First-principles data

electron-induced dipolar dissociation of gaseous InH(NH2) into InH⁺ and NH2⁻ by r2SCAN-D4//ωB97X-D3(BJ) (remark: not checked against measurements) -> minimum energy thermochemically required for the reaction at 0 K 9.05 eV
aqueous cleavage of the Si-O bond of Si(OSiH3)2(SiH3)-OSiH3 (a cluster model of silicon's native oxide) by acid hydrolysis with H3O⁺, 3 further explicit waters, etchant at 1 mol/L, associative path by ωB97M-V/SMD//B3LYP-D4 (remark: this method missed its lab check; probably too high, as the hydronium must stay beside the bond) -> gas-phase electronic energy term in the Gibbs free energy barrier ΔG‡ at 25 °C -12.6 kJ mol⁻¹, continuum solvation term of the activation Gibbs energy ΔG‡ at 25 °C 42.6 kJ mol⁻¹, zero-point vibrational energy (ZPVE) contribution to the Gibbs energy of activation at 25 °C 4.3 kJ mol⁻¹, thermal enthalpy term in the activation free energy at 25 °C -3.5 kJ mol⁻¹, entropy term (-TΔS) of the free energy barrier at 25 °C 66.1 kJ mol⁻¹